{"formula": "LaCrS3", "sg": "Pnma", "case": "(001) surface, 19.4 Å film", "xc": "optB88-vdW", "ionization energy [eV]": 4.56}
{"formula": "OsHfAs", "sg": "P31m, no. 157", "case": "neutral Os-site vacancy (V_Os), 27-atom simulation cell", "xc": "TASK", "D(E) averaged from about 0.4 eV below to about 0.4 eV above EF [states/eV per atom]": 0.338}
{"formula": "In2AlAs2Sb", "sg": "Cm", "case": "(010) surface, 4.3 Å film", "xc": "DFT-HSE06", "surface energy σ [J/m2]": 0.43}
{"formula": "AgMg₂BaSi", "sg": "I4mm, no. 107", "xc": "HSEsol", "D(E) averaged from about 0.2 eV below to about 0.2 eV above EF [states/eV per atom]": 0.376}
{"formula": "AuGa5Te8", "sg": "P-42m", "case": "Bi substituting for Te (next to 1 Au and 2 Ga), 3.12% Bi", "xc": "SG4", "theoretical energy separation between the highest filled and lowest empty states [eV]": 0.000}
{"formula": "Co2Pd2Ni", "sg": "R3m", "case": "(11-20) surface, 6.5 Å film", "xc": "DFT-PBEsol", "avg. NN distance rNN [Å]": 2.407, "film thickness (nucleus to nucleus) [Å]": 5.450, "shortest interatomic distance d_min [Å]": 2.281}
{"formula": "L12 Ni₃Si", "case": "Li substituting for Ni (Li_Ni), 1 out of 24", "xc": "DFT-r2SCAN", "substitutional energy [eV]": 0.33}
{"formula": "Ti₃TaC₄", "sg": "Cmmm, no. 65", "case": "Mn substituting for Ti (Mn_Ti) (site 1 of 2), 1 out of 12", "xc": "DFT-PBEsol", "substitutional energy [eV]": 2.91}
{"formula": "Al₃Ru₂", "sg": "I4/mmm, no. 139", "case": "Ge substituting for Ru (Ge_Ru), 1 out of 10", "xc": "DFT-PBEsol", "D(E) averaged from about 0.4 eV below to about 0.4 eV above EF [states/eV per atom]": 0.317}
{"formula": "SnGe₃Si", "sg": "Imm2, no. 44", "case": "neutral antisite Si on the Ge sublattice (Si_Ge) (site 3 of 6), 30-atom host supercell, chemical potentials taken from the elemental phases", "xc": "MACE-MPA-0 (machine-learned potential)", "formation energy [eV]": 0.11}
{"formula": "orthorhombic TiBaO₃", "measured": "TiBaO3 (perovskite, P4mm): band gap = 3.3 eV (approximate)", "xc": "DFT-HSE06", "theoretical largest spacing between adjacent energy levels near the Fermi level [eV]": 3.637, "theoretical energy separation between the highest filled and lowest empty states [eV]": 3.637}
{"formula": "Ga₂Pd₄LaCa", "case": "(11-20)-oriented film, around 9 angstroms thick, outermost calcium swapped out for barium", "xc": "v2-sregTM", "D(E) averaged from about 0.2 eV below to about 0.2 eV above EF [states/eV per atom]": 0.596}
{"formula": "SiO₂", "sg": "P6₃22, no. 182", "measured": "SiO2 (phase not stated): band gap = 9.0 eV (indirect)", "xc": "DD-RSH-CAM", "theoretical bandgap [eV]": 10.82}
{"formula": "Mg₃S₂Se", "sg": "Cc, no. 9", "xc": "DFT-HSE06", "lattice parameter a [Å]": 7.050, "length of lattice vector b [Å]": 12.22, "cell parameter along the c axis [Å]": 7.045}
{"formula": "beta-TaNO", "sg": "P21/c", "case": "P substituting for N, 6.25% P", "xc": "DFT-HSE06", "lattice parameter a [Å]": 5.003, "length of lattice vector b [Å]": 5.061, "cell parameter along the c axis [Å]": 5.215, "⟨d⟩ from the doped site to its 4 NNs [Å]": 2.365, "relative change in mean atomic volume [%]": 2.290}
{"formula": "Cd₅S₃SeTe", "sg": "Imm2, no. 44", "case": "(1 0 0)-oriented surface, 8.5 Å thick film", "xc": "DFT-PBEsol", "surface energy σ [J/m2]": 0.34}